Calculated properties

[a learned potential (on structures that it relaxed and DFT didn't)] sodium magnesium aluminum fluoride NaMgAlF6 (Imma), ion: Na, by: vacancy, directions: 1: Em for Na vacancy migration (ML potential) = 0.19 eV